Task: estimate the r2SCAN meta-GGA result for an In atom (neighbours O at 2.01, 2.06, 2.07 and 2.10 Å; nearest metal Zn at 3.25 Å; 4.76 Å from the defect) at an O vacancy (charge +1; the missing O was bonded to 2 In and 1 Ga; nearest metals Ga at 1.7 Å, In at 2.3 Å, In at 2.3 Å, Ga at 3.3 Å and Zn at 3.3 Å) in low-density a-InGaZnO₄ (ρ = 4.75 g/cm³) (remark: not checked against measurements; a learned potential made the glass; this method's Ga and In couplings were 30 to 70% too small in two measured radicals; the isotropic part lacks core polarization; this form is never the stable one in HSE06).
Answer: isotropic ¹¹⁵In HFCC 205 MHz, smallest-magnitude principal value of the ¹¹⁵In hyperfine tensor 200 MHz, middle eigenvalue of the In-115 hyperfine matrix (ordered by magnitude) 200 MHz and largest-magnitude principal value of the ¹¹⁵In hyperfine tensor 214 MHz